Relaxed structures from a DFT study of Mg on Ga's site at the Ga core of the 30° Shockley partial in GaP (F-43m)

They can include metastable forms and reference structures, such as a clean host or a free molecule. Learned potentials proposed many of the starting structures, and made any amorphous part.

The defect in the dipole's cell (Ga287MgP288, charge -1), relaxed in r2SCAN:
576
Lattice="20.6184 -18.908 0.9328 19.5518 18.908 -0.8187 0 0 15.4207" pbc="T T T"
P 12.016 9.05 -0.351
Ga 27.62 9.829 -0.274
P 16.535 5.894 -0.176
Ga 25.442 6.669 -0.196
P 18.741 9.032 -0.156
P 25.411 9.027 -0.199
Ga 14.267 9.818 -0.218
P 14.295 12.173 -0.193
P 21.071 2.74 -0.068
Ga 16.6 3.54 -0.112
Ga 23.29 3.526 -0.093
P 23.224 5.885 -0.145
Ga 18.767 6.674 -0.144
Ga 20.968 9.814 -0.15
P 20.971 12.174 -0.115
Ga 16.53 12.971 -0.121
Ga 23.189 12.958 -0.142
P 23.215 15.319 -0.069
Ga 21.181 0.382 0.043
P 16.624 15.331 -0.022
Ga 18.85 16.13 -0.002
P 12.471 -0.44 0.141
Ga 14.627 0.399 0.051
Ga 25.814 -2.75 0.227
Ga 12.491 -2.806 0.278
P 30.439 -3.439 0.36
Ga 10.314 -6.058 0.453
Ga 30.417 -5.822 0.461
P 10.346 -3.743 0.458
P 8.069 -6.737 0.573
Ga 5.864 -2.789 0.691
Ga 32.736 -2.71 0.825
P 5.909 -0.411 0.826
Ga 3.759 0.424 0.933
P 39.653 -0.407 1.07
Ga 37.445 0.394 1.125
P 32.887 -0.352 1.24
P 4.059 2.774 1.158
Ga 6.327 3.546 1.22
P 6.385 5.908 1.318
Ga 33.166 3.619 1.46
P 33.197 5.966 1.488
Ga 8.64 6.669 1.497
P 9.215 -0.6 1.617
P 10.986 2.699 1.624
P 30.957 2.887 1.612
Ga 28.758 6.731 1.616
P 28.741 9.078 1.635
Ga 10.898 9.868 1.551
Ga 13.213 3.534 1.731
P 13.162 5.894 1.655
P 26.56 5.899 1.724
Ga 15.405 6.673 1.739
P 15.392 9.03 1.72
Ga 24.302 9.809 1.737
P 17.725 2.744 1.838
P 24.406 2.745 1.839
Ga 19.95 3.528 1.848
Ga 26.618 3.534 1.775
P 19.886 5.886 1.791
Ga 22.111 6.668 1.783
P 22.081 9.027 1.773
Ga 17.625 9.818 1.771
P 17.642 12.178 1.807
P 24.297 12.167 1.767
Ga 19.871 12.967 1.826
P 28.895 -0.39 1.88
Ga 24.537 0.385 1.934
P 19.934 15.328 1.914
Ga 22.153 16.129 1.892
P 15.648 -0.399 2.032
P 22.321 -0.404 1.971
Ga 11.306 0.377 1.995
Ga 17.861 0.39 1.989
P 18.016 -16.141 2.13
Ga 20.235 -15.345 2.096
P 20.226 -3.544 2.106
Ga 15.773 -2.757 2.132
Ga 22.45 -2.762 2.108
P 20.297 -12.982 2.168
Ga 15.863 -12.179 2.228
Ga 22.527 -12.196 2.177
P 15.865 -9.822 2.249
P 22.549 -9.834 2.202
Ga 24.786 -9.05 2.243
Ga 18.085 -9.043 2.205
P 18.063 -6.684 2.188
P 24.778 -6.688 2.215
Ga 20.287 -5.903 2.171
P 13.569 -3.56 2.223
P 26.975 -3.534 2.188
Ga 29.218 -2.712 2.214
Ga 30.955 0.623 2.241
Ga 13.609 -5.92 2.265
Ga 27.017 -5.894 2.279
Ga 9.191 -2.888 2.309
P 29.281 -9.86 2.386
Ga 11.416 -9.074 2.375
P 11.401 -6.723 2.402
P 31.537 -6.662 2.431
Ga 6.957 -5.96 2.514
Ga 33.794 -5.908 2.648
P 6.977 -3.608 2.564
Ga 7.215 0.394 2.633
P 33.846 -3.547 2.753
Ga 36.111 -2.781 2.833
P 2.738 -0.408 2.868
Ga 0.538 0.402 2.926
P 36.344 -0.418 3.038
Ga 34.147 0.357 3.139
P 7.499 2.712 3.135
P 34.25 2.755 3.338
Ga 32.094 6.726 3.434
Ga 9.779 3.45 3.476
P 9.775 5.838 3.457
P 29.857 6.019 3.543
P 12.017 9.045 3.507
Ga 29.889 3.692 3.551
Ga 12.014 6.668 3.558
Ga 14.262 9.826 3.631
Ga 27.631 9.834 3.581
P 14.35 2.742 3.701
P 27.728 2.754 3.697
Ga 16.591 3.524 3.747
P 16.533 5.88 3.68
P 23.23 5.889 3.709
Ga 18.764 6.668 3.713
Ga 25.448 6.678 3.657
P 18.745 9.028 3.699
P 25.417 9.038 3.655
Ga 20.973 9.815 3.706
P 14.282 12.191 3.657
P 20.986 12.177 3.739
Ga 16.524 12.969 3.736
Ga 23.208 12.967 3.712
Ga 27.808 0.368 3.824
P 21.075 2.743 3.785
Ga 23.291 3.529 3.76
P 16.582 15.33 3.831
P 23.268 15.333 3.785
Ga 18.818 16.127 3.849
P 19.001 -0.402 3.908
P 25.606 -0.406 3.9
Ga 14.473 0.393 3.931
Ga 21.209 0.386 3.888
P 21.335 -16.138 4.018
Ga 23.571 -15.34 4.026
Ga 19.106 -2.76 4.023
P 12.23 -0.416 4.04
Ga 16.904 -15.35 4.073
P 16.961 -12.983 4.139
P 23.641 -12.979 4.107
Ga 19.182 -12.196 4.103
P 19.196 -9.833 4.129
Ga 21.424 -9.049 4.126
P 21.408 -6.689 4.106
Ga 16.949 -5.906 4.117
Ga 23.641 -5.908 4.127
P 16.894 -3.548 4.055
P 23.585 -3.549 4.054
Ga 12.438 -2.77 4.138
Ga 25.82 -2.758 4.083
Ga 25.883 -12.197 4.169
P 25.916 -9.831 4.184
Ga 14.755 -9.05 4.188
P 14.734 -6.695 4.177
P 28.173 -6.664 4.235
P 30.442 -3.443 4.225
P 12.542 -9.839 4.273
Ga 28.161 -9.041 4.288
Ga 10.258 -5.899 4.317
Ga 30.419 -5.829 4.323
P 10.22 -3.508 4.329
P 8.06 -6.718 4.429
Ga 5.941 -2.789 4.54
P 6.191 -0.421 4.636
Ga 32.738 -2.737 4.671
Ga 31.011 0.62 4.725
Ga 3.943 0.397 4.755
P 39.582 -0.409 4.939
Ga 37.377 0.393 5.013
P 4.091 2.76 5.004
P 33.061 -0.414 5.089
Ga 6.347 3.534 5.061
P 6.395 5.9 5.162
Ga 33.187 3.604 5.287
P 33.205 5.956 5.34
Ga 8.644 6.667 5.345
P 30.988 2.868 5.43
Ga 10.897 9.866 5.408
P 10.942 2.674 5.504
P 13.151 5.875 5.515
Ga 28.754 6.734 5.494
P 28.739 9.08 5.498
Ga 13.193 3.508 5.596
Ga 26.609 3.538 5.613
P 19.887 5.885 5.647
P 26.555 5.902 5.58
Ga 15.397 6.661 5.589
Ga 22.111 6.667 5.637
P 15.389 9.019 5.562
P 22.08 9.025 5.63
Ga 17.623 9.813 5.622
Ga 24.299 9.805 5.594
P 24.291 12.162 5.629
P 29.064 -0.345 5.728
P 17.729 2.744 5.692
P 24.399 2.744 5.694
Ga 19.953 3.528 5.702
P 17.645 12.173 5.655
Ga 19.873 12.965 5.673
P 19.937 15.327 5.748
Ga 22.158 16.134 5.726
P 15.67 -0.404 5.829
P 22.299 -0.407 5.84
Ga 17.876 0.39 5.811
Ga 24.505 0.384 5.814
P 17.998 -16.143 5.989
Ga 20.221 -15.345 5.954
P 20.29 -12.982 6.024
Ga 22.52 -12.191 6.033
P 18.06 -6.686 6.047
Ga 20.283 -5.906 6.027
P 13.572 -3.565 6.045
P 20.219 -3.547 5.962
P 26.991 -3.519 6.041
Ga 15.776 -2.762 5.972
Ga 22.441 -2.765 5.958
Ga 11.174 0.367 6.045
Ga 15.866 -12.182 6.082
P 15.865 -9.824 6.108
P 22.547 -9.829 6.057
Ga 18.085 -9.045 6.062
Ga 24.786 -9.046 6.1
P 24.782 -6.682 6.07
Ga 13.613 -5.923 6.105
Ga 27.024 -5.884 6.136
Ga 29.24 -2.685 6.082
P 29.281 -9.863 6.24
Ga 11.415 -9.075 6.199
P 11.404 -6.726 6.194
P 31.531 -6.665 6.292
Ga 6.95 -5.971 6.381
Ga 9.158 -2.885 6.38
Ga 33.787 -5.91 6.515
P 6.953 -3.623 6.46
P 33.826 -3.549 6.602
Ga 36.088 -2.773 6.702
P 2.767 -0.402 6.654
Ga 0.559 0.4 6.732
Ga 7.083 0.411 6.688
P 36.267 -0.406 6.936
P 7.461 2.739 7.013
P 9.156 -0.594 7.066
Ga 34.05 0.41 7.075
P 34.234 2.781 7.203
Ga 9.755 3.468 7.346
P 9.765 5.848 7.314
Ga 32.086 6.728 7.283
Ga 29.897 3.585 7.391
P 29.872 5.948 7.389
Ga 12.009 6.669 7.413
P 12.015 9.042 7.361
Ga 27.619 9.83 7.437
P 27.709 2.768 7.543
P 16.535 5.894 7.536
Ga 25.441 6.669 7.515
P 25.411 9.028 7.512
Ga 14.267 9.81 7.476
P 14.296 12.161 7.495
Ga 27.884 0.412 7.627
P 14.373 2.743 7.555
P 21.07 2.74 7.643
Ga 16.599 3.54 7.599
Ga 23.289 3.526 7.618
P 23.223 5.885 7.566
Ga 18.767 6.674 7.567
P 18.741 9.032 7.556
Ga 20.968 9.814 7.562
P 20.97 12.173 7.597
Ga 16.529 12.969 7.583
Ga 23.189 12.958 7.569
P 23.215 15.318 7.643
P 25.662 -0.396 7.725
P 16.611 15.328 7.667
Ga 18.841 16.128 7.692
P 18.964 -0.401 7.772
Ga 14.627 0.399 7.762
Ga 21.18 0.381 7.753
P 21.341 -16.14 7.862
Ga 16.9 -15.351 7.937
Ga 23.578 -15.344 7.869
P 16.879 -3.543 7.913
P 23.574 -3.548 7.898
Ga 19.097 -2.758 7.879
Ga 25.8 -2.753 7.919
P 12.471 -0.44 7.852
P 16.958 -12.984 7.997
P 23.642 -12.984 7.953
Ga 19.179 -12.198 7.961
Ga 25.886 -12.209 8.017
P 19.196 -9.835 7.985
P 25.914 -9.84 8.037
Ga 21.423 -9.051 7.982
Ga 14.744 -9.048 8.043
P 14.719 -6.689 8.035
P 21.407 -6.69 7.96
Ga 16.938 -5.903 7.973
Ga 23.639 -5.907 7.98
Ga 12.492 -2.806 7.99
P 12.523 -9.822 8.126
Ga 28.158 -9.048 8.143
P 28.165 -6.672 8.091
P 30.42 -3.448 8.09
Ga 10.314 -6.057 8.165
Ga 30.41 -5.832 8.186
P 10.346 -3.742 8.17
P 8.068 -6.736 8.284
Ga 5.864 -2.789 8.402
Ga 32.714 -2.726 8.541
P 5.908 -0.411 8.537
Ga 3.758 0.423 8.643
P 39.642 -0.41 8.776
Ga 37.431 0.386 8.847
P 4.058 2.772 8.869
Ga 6.326 3.543 8.93
P 32.881 -0.371 8.972
P 6.383 5.904 9.028
Ga 33.162 3.604 9.159
P 33.196 5.956 9.191
Ga 8.637 6.665 9.207
P 9.215 -0.6 9.329
P 10.985 2.699 9.335
P 30.954 2.873 9.326
Ga 28.758 6.731 9.321
P 28.741 9.078 9.343
Ga 10.893 9.868 9.262
Ga 13.213 3.535 9.442
P 13.162 5.894 9.367
P 26.559 5.899 9.434
Ga 15.402 6.68 9.449
P 15.386 9.038 9.428
Ga 24.3 9.809 9.448
P 24.406 2.743 9.548
Ga 26.618 3.534 9.487
P 19.885 5.886 9.503
Ga 22.11 6.668 9.494
P 22.08 9.027 9.485
Ga 17.621 9.823 9.48
P 17.636 12.183 9.517
P 24.295 12.168 9.479
Ga 19.864 12.969 9.534
P 28.887 -0.404 9.593
Ga 24.537 0.382 9.645
P 17.724 2.745 9.55
Ga 19.95 3.528 9.559
P 19.921 15.33 9.617
Ga 22.144 16.128 9.599
P 15.649 -0.399 9.743
P 22.321 -0.406 9.68
Ga 11.305 0.377 9.706
Ga 17.861 0.391 9.7
P 18.01 -16.147 9.84
Ga 20.229 -15.349 9.805
P 20.226 -3.546 9.814
Ga 15.775 -2.757 9.843
Ga 22.45 -2.763 9.814
P 20.292 -12.987 9.878
Ga 15.86 -12.184 9.937
Ga 22.522 -12.202 9.886
P 22.542 -9.84 9.911
Ga 18.084 -9.045 9.915
P 18.062 -6.686 9.897
P 24.763 -6.698 9.923
Ga 20.286 -5.904 9.88
P 13.57 -3.56 9.934
P 26.919 -3.548 9.876
Ga 29.144 -2.741 9.925
P 15.864 -9.826 9.958
Ga 24.777 -9.059 9.953
Ga 13.61 -5.92 9.975
Ga 27 -5.906 9.989
Ga 9.19 -2.888 10.021
Ga 30.947 0.608 9.977
P 29.277 -9.867 10.098
Ga 11.416 -9.074 10.085
P 11.402 -6.723 10.112
P 31.534 -6.669 10.144
Ga 6.956 -5.96 10.225
Ga 33.803 -5.915 10.333
P 6.976 -3.608 10.276
Ga 7.214 0.393 10.344
P 33.865 -3.596 10.39
Ga 36.086 -2.798 10.526
P 2.733 -0.409 10.576
Ga 0.531 0.398 10.635
P 36.332 -0.429 10.752
P 7.499 2.712 10.845
Ga 34.141 0.372 10.89
P 34.255 2.772 11.04
Ga 32.096 6.722 11.14
Ga 9.778 3.45 11.187
P 9.774 5.838 11.167
P 29.856 6.024 11.248
P 12.016 9.048 11.218
Ga 29.885 3.698 11.256
Ga 12.013 6.673 11.269
Ga 14.259 9.84 11.343
Ga 27.632 9.834 11.29
P 14.35 2.743 11.412
P 27.728 2.754 11.406
P 16.529 5.887 11.391
P 23.231 5.888 11.419
Ga 18.762 6.672 11.423
Ga 25.449 6.678 11.367
P 18.741 9.032 11.41
P 25.417 9.038 11.365
Ga 20.969 9.818 11.416
P 14.275 12.2 11.369
P 20.98 12.18 11.45
Ga 16.514 12.979 11.447
Ga 23.203 12.968 11.423
Ga 27.811 0.367 11.537
P 21.076 2.742 11.495
Ga 16.589 3.529 11.458
Ga 23.292 3.527 11.471
P 16.57 15.338 11.54
P 23.26 15.334 11.494
P 19.003 -0.403 11.619
P 25.607 -0.408 11.611
Ga 14.474 0.394 11.641
Ga 21.211 0.385 11.599
Ga 18.804 16.126 11.556
P 21.33 -16.142 11.727
Ga 23.565 -15.345 11.736
Ga 19.111 -2.76 11.734
Ga 16.905 -15.342 11.783
P 16.963 -12.977 11.849
P 23.635 -12.986 11.817
Ga 19.182 -12.193 11.814
P 19.196 -9.831 11.84
Ga 21.423 -9.05 11.836
P 21.405 -6.69 11.817
Ga 16.95 -5.906 11.827
Ga 23.637 -5.91 11.839
P 23.575 -3.551 11.765
P 16.897 -3.548 11.766
Ga 12.439 -2.769 11.849
Ga 25.807 -2.761 11.793
P 12.23 -0.415 11.75
Ga 25.876 -12.206 11.879
P 25.903 -9.845 11.894
Ga 14.756 -9.05 11.897
P 14.735 -6.695 11.887
P 28.145 -6.694 11.942
P 30.303 -3.485 11.874
P 12.544 -9.841 11.981
Ga 28.144 -9.059 11.998
Ga 10.259 -5.9 12.028
Ga 30.372 -5.833 12.016
P 10.221 -3.508 12.039
P 8.06 -6.719 12.139
Ga 5.935 -2.789 12.25
P 6.188 -0.421 12.346
Mg 32.657 -2.725 12.38
Ga 3.939 0.396 12.465
Ga 31.04 0.642 12.462
P 39.58 -0.41 12.65
Ga 37.374 0.388 12.724
P 4.09 2.759 12.714
Ga 6.345 3.534 12.771
P 33.087 -0.325 12.857
P 6.394 5.9 12.872
Ga 33.189 3.608 12.996
P 33.207 5.961 13.049
P 30.981 2.895 13.14
Ga 8.644 6.669 13.056
Ga 10.896 9.884 13.114
P 10.942 2.675 13.215
P 13.15 5.878 13.226
Ga 28.755 6.735 13.202
P 28.74 9.081 13.207
Ga 13.193 3.511 13.307
Ga 26.611 3.538 13.323
P 26.556 5.902 13.29
Ga 15.395 6.67 13.302
Ga 22.112 6.667 13.346
P 15.384 9.031 13.279
P 22.079 9.025 13.339
Ga 17.62 9.819 13.334
Ga 24.299 9.805 13.304
P 24.29 12.162 13.339
P 29.071 -0.343 13.434
P 17.73 2.745 13.401
P 24.401 2.743 13.405
Ga 19.954 3.528 13.412
P 19.887 5.886 13.356
P 17.639 12.179 13.366
Ga 19.868 12.969 13.385
Ga 22.15 16.134 13.437
P 15.67 -0.404 13.539
Ga 17.876 0.391 13.521
Ga 24.507 0.382 13.525
P 19.927 15.331 13.46
P 22.301 -0.408 13.552
P 17.994 -16.143 13.698
Ga 20.217 -15.345 13.663
P 20.29 -12.982 13.735
Ga 22.519 -12.192 13.743
Ga 20.285 -5.904 13.739
P 20.224 -3.546 13.677
Ga 15.777 -2.762 13.682
Ga 22.447 -2.764 13.675
Ga 15.867 -12.177 13.791
P 15.867 -9.82 13.818
P 22.545 -9.831 13.768
Ga 18.086 -9.042 13.773
Ga 24.782 -9.048 13.811
P 18.061 -6.684 13.758
P 24.777 -6.685 13.782
Ga 13.614 -5.924 13.815
Ga 27.019 -5.887 13.844
P 13.573 -3.565 13.755
P 26.965 -3.521 13.761
Ga 29.208 -2.695 13.755
Ga 11.174 0.368 13.755
P 29.282 -9.861 13.949
Ga 11.417 -9.077 13.908
P 11.405 -6.728 13.903
P 31.534 -6.647 13.988
Ga 6.95 -5.971 14.091
Ga 9.157 -2.885 14.089
Ga 33.799 -5.882 14.242
P 6.951 -3.624 14.169
P 33.886 -3.549 14.383
Ga 36.096 -2.775 14.44
P 2.768 -0.402 14.365
Ga 0.561 0.401 14.441
Ga 7.082 0.411 14.397
P 36.273 -0.398 14.656
P 7.461 2.74 14.723
P 9.156 -0.593 14.774
Ga 34.073 0.479 14.782
P 34.248 2.831 14.929
P 9.766 5.851 15.025
Ga 32.088 6.729 14.994
Ga 9.755 3.47 15.056
Ga 29.894 3.598 15.099
P 29.871 5.957 15.102
Ga 12.01 6.675 15.123
Ga 27.888 0.411 15.323
P 14.373 2.743 15.264
P 27.711 2.769 15.253
P 25.666 -0.394 15.439
P 18.964 -0.401 15.482
P 21.341 -16.139 15.571
Ga 16.914 -15.33 15.649
Ga 23.577 -15.343 15.579
P 16.88 -3.542 15.624
P 23.583 -3.544 15.622
Ga 19.098 -2.758 15.591
P 16.966 -12.969 15.707
P 23.644 -12.982 15.664
Ga 19.186 -12.188 15.672
Ga 25.888 -12.206 15.727
P 19.201 -9.828 15.696
P 25.917 -9.837 15.747
Ga 21.428 -9.046 15.693
P 14.72 -6.688 15.745
P 21.412 -6.686 15.673
Ga 16.939 -5.902 15.684
Ga 23.644 -5.904 15.693
P 12.524 -9.82 15.837
Ga 14.745 -9.047 15.754
Ga 28.161 -9.042 15.85
P 28.171 -6.666 15.799
